1. zinc-blende InP in F-43m, P on In's site next to a vacancy of In, charge 0, spin 1/2, about Cs symmetry, nucleus: P with 4 In at 2.56 to 2.57 Å, 4.06 Å from the atom with the most spin: HSE06 (remark: a lower, rearranged state exists; the isotropic part lacks core polarization) ³¹P principal hyperfine coupling constant (smallest in magnitude) 15.9 MHz, ³¹P principal hyperfine coupling constant (intermediate in magnitude) 16.5 MHz, largest-magnitude principal value of the ³¹P hyperfine tensor 58.7 MHz